Calculated properties

## Al2AsP (P-6m2), 3 + 3 superlattice
HSE results
average DOS within approximately ±0.4 eV of the Fermi level: 0.138 states/eV per atom

## Hf2Ru2SiGe (P-6m2), 1 + 1 superlattice
r2SCAN+SOC results
average DOS within approximately ±0.4 eV of the Fermi level: 0.603 states/eV per atom

## vanadium iron silicide VFe2Si (F-43m)
rMS-RPBEl results
remark: doubtful
average DOS within approximately ±0.4 eV of the Fermi level: 0.650 states/eV per atom
spin polarization P close to the Fermi level: -23.27 %
maximum site-projected spin moment: 2.417 μ_B

## HfTiIr2 (P4/mmm), 1 + 1 superlattice
HSE results
average DOS within approximately ±0.4 eV of the Fermi level: 0.566 states/eV per atom

## nickel tin bismuth antimonide NiSnBiSb (Pm), 1 + 1 superlattice
LDA results
average DOS within approximately ±0.4 eV of the Fermi level: 0.614 states/eV per atom

## Ag-Cu-In compound AgCuIn2 (P-6m2)
WC results
average DOS within approximately ±0.4 eV of the Fermi level: 0.334 states/eV per atom

## copper nickel aluminum boride CuNiAlB2 (Cmmm), 2 + 2 superlattice
r2SCAN-L results
average DOS within approximately ±0.4 eV of the Fermi level: 0.340 states/eV per atom

## cadmium nickel tin nitride CdNiSn2N4 (P2221), 2 + 2 superlattice
GGA-PBEsol results
average DOS within approximately ±0.4 eV of the Fermi level: 0.385 states/eV per atom
spin polarization P close to the Fermi level: -31.24 %
maximum site-projected spin moment: 1.285 μ_B